Simulation summary

compound & space group & case & method & elastic strain energy [meV atom⁻¹] & half-trace of the in-plane stress tensor (compression negative) [GPa] \\
\hline
InGa2BAs4 & R3m & -2.4% biaxial strain in the (0001) plane, other dimensions held & HISS & 15.53 & -5.095 \\